Calculated properties

A vacancy–F defect pair (Va$_{\mathrm{Si}}$–F$_{\mathrm{i}}$) in 4H-silicon carbide (4H polytype, charge 0, spin 3/2, on the hexagonal site of Si, about Cs symmetry, nucleus: Si with 4 C at 1.83 to 1.90 Å, 1.83 Å from the atom with the most spin, mean of 4 alike) was studied in r2SCAN on HSE06 geometries (remark: a state with opposed spins is lower; not HSE06's ground state), where its net spin within the atom's Voronoi cell equals 0.009 electrons. Interstitial F next to interstitial F in bixbyite In2O3 (Ia-3) (charge -1, spin 1/2, about C1 symmetry, nucleus: In with 6 O at 2.11 to 2.24 Å, 4.64 Å from the atom with the most spin) was studied in PBEsol on HSE06 geometries, where its net spin within the atom's Voronoi cell equals 0.002 electrons.